DFT results

## Rb<sub>2</sub>PtC<sub>2</sub> [#91]
r2SCAN results
computed band gap: 1.19 eV